Computed values

1. CaRu2ZrO6 (space group R32), at 5 GPa: r²SCAN electronic DOS in a window of about ±0.2 eV centered on the Fermi energy 0.369 states/eV per atom, DOS spin polarization near E_F -98.51 %, maximum site-projected spin moment 0.778 Bohr magnetons
2. VS2 (space group No. 194): PBE+D3(BJ) magnetic moment 0.23 μB per atom